Calculations on tetragonal BaPtZnGa2 intermetallic (I-4m2) with DFT (LDA) yield an electronic density of states near the Fermi level (within about 0.2 eV) of 0.633 states/eV per atom. Calculations on trigonal hafnium titanium niobium nitride Hf2Ti3NbN6 (P-3m1) with r²SCAN+rVV10 yield a formation enthalpy of -1.86 eV per atom. Calculations on Li4SrAs2 (R-3m) with PET-OMat-S (machine-learned potential) yield a C44 of 26.24 GPa, a Poisson's ratio (Hill) of 0.157, a polycrystalline longitudinal elastic wave velocity vl of 5.001 km s⁻¹, a transverse wave speed cT in a polycrystalline solid of 3.191 km s⁻¹ and an elastic Debye temperature θD of 388.7 K. Calculations on SnPbGe2Si8 (P1) with PET-OMat-S (machine-learned potential) (remark: without LO-TO splitting) yield a highest optical phonon frequency at Γ of 485 cm^-1. Calculations on orthorhombic RbO2Cl (Cmcm) (applied [001]–[100] shear of +3.6%) with MVS yield a calculated Eg (direct) of 3.574 eV. Calculations on rhombohedral silver gold telluride Ag3AuTe2 (R32) with vdW-DF3-opt2 yield a formation enthalpy of 0.07 eV per atom. With r²SCAN-L, we obtain for cubic Mg2AuAg intermetallic (Fm-3m) an electronic density of states near the Fermi level (within about 0.2 eV) of 0.275 states/eV per atom and a mean carrier speed at the Fermi energy of 12.54 10⁵ m/s. Calculations on trigonal lead zirconium tin oxide Pb3Zr2SnO9 (P3m1) with DFT-r2SCAN yield a formation enthalpy of -2.35 eV per atom. With SG4, we obtain for tetragonal MgTiAgIn intermetallic (P4mm) a cell volume per atom of 18.6 Å³ per atom. With DFT-PBEsol, we obtain for hexagonal HfNbCSn (P6_3mc) an incompressibility of 164 GPa. With DFT-r2SCAN, we obtain for tetragonal silver copper aluminum oxide AgCu2AlO4 (I-42m) a maximum spin magnetic moment on a single atom of 0.675 μB. With DFT-PBEsol, we obtain for orthorhombic Zr6Ta3Ir2Rh intermetallic (Cmmm) (+1.5% equibiaxial strain in (100)) an electronic density of states near the Fermi level (within about 0.4 eV) of 0.899 states/eV per atom, a total energy per atom referenced to zero strain of 5.991 meV/atom and a mean biaxial stress (tension positive) of 3.376 GPa.